| Compound | System | Functional | Remark | ⁷¹Ga NMR quadrupolar coupling parameter C_Q [MHz] |
|---|---|---|---|---|
| a-InGaZnO4 | Ga atom (bonded to 4 O; 3.61 Å from the defect) at interstitial H (charge -1; as H on metal; nearest metals In at 1.7 Å, Ga at 1.9 Å, Ga at 2.9 Å, In at 3.4 Å and In at 3.5 Å) | LAK on r2SCAN geometries | such values missed their lab check; a learned potential made the glass; usually not the lowest form at this charge; the sign means little, as η is near 1 | 16.2 |